crystal; system; theory; remark; result
(101)-oriented α-cristobalite SiO2 with 4.9 single surface silanol groups per square nanometer; "etch step (*NH)(*O)2SiF + H2O(g) → (*NH)(*O)SiF(OH) + *OH (H2O breaking the Si-O back bond; NH in place of one of the site's O neighbours), 1.63 nm² cell"; HSE06-D3(BJ)//r2SCAN+rVV10; -; "calculated gap of the thin slab with its surface states (before the step) 6.91 eV; highest occupied level of the slab (before the step, relative to vacuum) -8.25 eV; lowest unoccupied level of the slab (before the step, relative to vacuum) -1.34 eV; calculated gap of the thin slab with its surface states (at the transition state) 6.63 eV; calculated gap of the thin slab with its surface states (with the products adsorbed) 6.76 eV"
slab of Si(100)-(2×1) with one NH2 and one H bonded to every dimer, NH2 lining one side of the row and H the other; etch step (*Si)2(*SiH)Si(NH2) + H2O(g) + H2O(g) → (*Si)(*SiH)Si(NH2)(OH) + *SiH + H2O(g) (H2O breaking the Si-Si back bond, with a second H2O as the proton's relay), 1.18 nm² cell; r2SCAN+rVV10; its k-points omit Γ, so the gap may be too wide; "calculated gap of the thin slab with its surface states (before the step) 1.52 eV; calculated gap of the thin slab with its surface states (at the transition state) 1.26 eV; calculated gap of the thin slab with its surface states (after the step, with any gaseous product gone) 1.63 eV"
AlN(10-10), with one NH2 on each top Al and one H on each top N; etch step *Al + *NH2 + HCl(g) → *Al-Cl + NH3(g) (HCl turning NH2 into NH3), 0.93 nm² cell; HSE06-D3(BJ)//r2SCAN+rVV10; -; "calculated gap of the thin slab with its surface states (before the step) 4.91 eV; highest occupied level of the slab (before the step, relative to vacuum) -5.93 eV; lowest unoccupied level of the slab (before the step, relative to vacuum) -1.01 eV; calculated gap of the thin slab with its surface states (after the step, with any gaseous product gone) 4.82 eV; highest occupied level of the slab (after the step, with any gaseous product gone, relative to vacuum) -6.29 eV; lowest unoccupied level of the slab (after the step, with any gaseous product gone, relative to vacuum) -1.47 eV"
amorphous Si3N4 substrate covered with NH2 at 4.3 per nm² and NH at 4.3 per nm²; etch step (*N)3SiF + HF(g) → (*N)2SiF2 + *NH (HF breaking the Si-N back bond), at the Si that starts bonded to F at 1.60, N at 1.73, N at 1.76 and N at 1.78 Å, whose 1.78 Å bond breaks, 1.16 nm² cell; HSE06-D3(BJ)//r2SCAN+rVV10; "its edge-sharing tetrahedra may be unusually reactive; one patch of a glass that a learned potential made; one site of one small amorphous model; the surface is metastable, as it has a lower form"; calculated gap of the thin slab with its surface states (with the products adsorbed) 4.60 eV
Si0.5Ge0.5(100)(2×1) with two F per dimer (one on each atom); "etch step (*Si)2SiF2 + HF(g) → (*Si)SiF3 + *SiH (HF breaking the Si-Si back bond; once the site has reacted with 1 F2), at the Si that starts bonded to F at 1.59, F at 1.59, Si at 2.33 and Si at 2.34 Å, whose 2.34 Å bond breaks, 1.22 nm² cell"; HSE06-D3(BJ)//r2SCAN+rVV10; "its k-points omit Γ, so the gap may be too wide; one random arrangement of the alloy"; "calculated gap of the thin slab with its surface states (before the step) 1.91 eV; highest occupied level of the slab (before the step, relative to vacuum) -7.36 eV; lowest unoccupied level of the slab (before the step, relative to vacuum) -5.45 eV; calculated gap of the thin slab with its surface states (at the transition state) 1.73 eV; calculated gap of the thin slab with its surface states (with the products adsorbed) 2.01 eV"
Cl-terminated Ge(100)-(2×1) (one Cl per dimer atom); etch step (*Ge)2(*GeCl)GeCl + HF(g) → (*Ge)2(*GeCl)GeF + HCl(g) (HF replacing Cl), 1.28 nm² cell; HSE06-D3(BJ)//r2SCAN+rVV10; its k-points omit Γ, so the gap may be too wide; "calculated gap of the thin slab with its surface states (before the step) 1.69 eV; highest occupied level of the slab (before the step, relative to vacuum) -6.68 eV; lowest unoccupied level of the slab (before the step, relative to vacuum) -5.00 eV; calculated gap of the thin slab with its surface states (at the transition state) 1.66 eV; calculated gap of the thin slab with its surface states (after the step, with any gaseous product gone) 1.69 eV; highest occupied level of the slab (after the step, with any gaseous product gone, relative to vacuum) -6.76 eV"
bare amorphous InGaZnO4; "reaction HfCl3* → HfCl2* + Cl* (further dissociation; following HfCl4 → HfCl3* + Cl*; the grafted Hf is bonded to three O of the surface), 1.16 nm² cell"; HSE06-D3(BJ)//r2SCAN+rVV10; "one patch of a glass that a learned potential made; other bonds change too"; "calculated gap of the thin slab with its surface states (at the transition state) 3.08 eV; calculated gap of the thin slab with its surface states (with the products adsorbed) 3.09 eV"